First-principles data

[r2SCAN] Cu2Al3 (P-3m1, No. 164), substrate-free layer, 1.23 nm thick, parallel to the (11-20) plane, 6-layer slab (remark: this method missed its lab check on elements' work functions): work function = 4.56 eV
[r2SCAN] Os2Al3 (I4/mmm, No. 139), substrate-free layer, 1.27 nm thick, parallel to the (101) plane, atomic layers: 21, termination: Al on both faces, as-cut spacing to next Al layer: 0.59 Å (remark: this method missed its lab check on elements' work functions; magnetic here, unlike the bulk, perhaps spuriously): work function = 3.92 eV